crystal & case & theory & remark & reactive adsorption energy from the gas (negative if exothermic) [eV] \\
\hline
CF adsorbed on hydroxylated monoclinic HfO2(-111), with 2.3 terminal OH and 2.3 bridging OH per nm² & coverage 0.76 per nm², reacted: split into CO (with O from the surface, on Hf) and F (on Hf), 1 C-F bond opened & HSE06-D3//r²SCAN+rVV10 & not checked against measurements; other products may be lower & -3.89 \\